Simulation summary

| Formula | Case | Theory | Fe–O interatomic distance (2 closest O neighbours) [Å] | Fe–O bond-stretching force constant (2 nearest O neighbours) [eV/Å²] | d(Fe–O) for the 3rd–4th nearest O atoms [Å] | Fe–O stretching force constant for the 3rd to 4th nearest O atoms [eV/Å²] | Fe–Zr interatomic distance (2 closest Zr neighbours) [Å] | Fe–Zr bond-stretching force constant (2 nearest Zr neighbours) [eV/Å²] |
|---|---|---|---|---|---|---|---|---|
| baddeleyite (zirconium(IV) oxide) | Feᵢ, defect charge +3, spin magnetic moment 3 μB | hybrid DFT (HSE06) | 1.81 | 13.1 | 1.86 | 12.5 | 2.59 | 8.7 |